With HSE, we obtain for a neutral S vacancy (V_S) in Pb2CdSSe2 in I4mm (30-atom simulation cell) a calculated maximum gap around the Fermi energy of 0.920 eV and a calculated HOMO-LUMO gap of 0.920 eV. Calculations on wurtzite-stannite Ag2HgSnSe4 with PBEsol0 yield a calculated maximum gap around the Fermi energy of 0.938 eV and a calculated HOMO-LUMO gap of 0.938 eV.